Calculations on FeGaAlSe$_{4}$ (I$\bar{4}$, No. 82) with r2SCAN meta-GGA yield a crystallographic density D$_{x}$ of 4.58 g cm⁻³, a decomposition energy ΔE$_{d}$ (compound minus competing phases) of 8 meV atom⁻¹ and an energy of cohesion of 3.75 eV/atom.
Calculations on Hf$_{2}$ZnN (Cmcm, No. 63) with r2SCAN meta-GGA yield a calculated band-gap energy of 0.00 eV.
Calculations on NaSr4YAlCm(BO3)6 (P1) with r2SCAN meta-GGA (remark: the magnetic order is undecided) yield a maximum local magnetic moment of 6.51 Bohr magnetons, a spontaneous magnetization of 0.21 T and an energy advantage of parallel spin alignment over the best alternative arrangement of 0.0 meV per magnetic atom.
With r2SCAN meta-GGA, we obtain for the (110) surface of zinc-blende InSb (F-43m) (remark: on (110), C next to In, H to In and Sb) a dissociative adsorption barrier of gas-phase CH$_{4}$ (r2SCAN) of 2.16 eV.
Calculations on RbLiO2 (P21/m) with r2SCAN meta-GGA yield a crystallographic density D$_{x}$ of 3.43 g cm⁻³, a decomposition energy ΔE$_{d}$ (compound minus competing phases) of 49 meV atom⁻¹ and an energy of cohesion of 3.33 eV/atom.
Calculations on Chevrel-phase YMo$_{6}$S$_{8}$ with r2SCAN meta-GGA yield a bulk modulus K of 95 GPa.
Calculations on Li$_{2}$FeAlO$_{4}$ (C222$_{1}$, No. 20) with r2SCAN+U yield a net magnetization of 0.00 μB per atom.
Calculations on Mg$_{3}$SiTe (P6$_{3}$mc, No. 186) with r2SCAN+rVV10 yield a bulk modulus K of 31 GPa.